Calculated properties

At the PW91 level, OsCo [Pm-3m] shows a density of states within about 0.2 eV of the Fermi level of 1.613 states/eV per atom, a mean Fermi velocity of 3.111 10⁵ m/s, a spin polarisation near the Fermi level of -63.31 % and a largest spin moment on one atom of 1.222 μB.
According to r2SCAN+rVV10, WReS2Se2 [P3m1] has a density of states within about 0.2 eV of the Fermi level of 0.598 states/eV per atom.
At the PBE level, FeNbTe3 [P21/m] (spins ferromagnetic) shows a density of states within about 0.2 eV of the Fermi level of 0.465 states/eV per atom, a spin polarisation near the Fermi level of -0.84 % and a largest spin moment on one atom of 2.207 μB.
At the PW91 level, orthorhombic BiP3Se2Te4 [Imm2] (at 2 gigapascals) shows a density of states within about 0.2 eV of the Fermi level of 0.541 states/eV per atom.
At the PBEsol level, rhombohedral ScBiFe2O6 [R3] (ferromagnetic) shows a density of states within about 0.2 eV of the Fermi level of 0.511 states/eV per atom, a spin polarisation near the Fermi level of -99.84 % and a largest spin moment on one atom of 3.536 μB.
According to PBE+D3(BJ), monoclinic NbMoS2Se2 [Pm] has a density of states within about 0.2 eV of the Fermi level of 0.578 states/eV per atom.
At the PBE level, rhombohedral Si5Ge3Sn2 [R3m] shows a density of states within about 0.2 eV of the Fermi level of 0.060 states/eV per atom.
According to LAK, monoclinic IrCoGeSi [P2_1] (-0.75% uniaxial deformation along [100]) (remark: doubtful) has a density of states within about 0.2 eV of the Fermi level of 0.208 states/eV per atom.
According to LDA, trigonal TiMoS2Se2 [P3m1] (+4.5% (0001) biaxial strain, out-of-plane dimension fixed) (remark: doubtful) has a density of states within about 0.2 eV of the Fermi level of 0.276 states/eV per atom.
At the rVV10 level, PbSe [Pm-3m] (remark: doubtful) shows a density of states within about 0.2 eV of the Fermi level of 0.404 states/eV per atom.
According to PBE+rVV10L, trigonal GaGe2SbTe5 [P3m1] has a density of states within about 0.2 eV of the Fermi level of 0.314 states/eV per atom.
At the optB88-vdW level, hexagonal CoSe [P6_3/mmc] shows a density of states within about 0.2 eV of the Fermi level of 0.993 states/eV per atom and a mean Fermi velocity of 3.061 10⁵ m/s.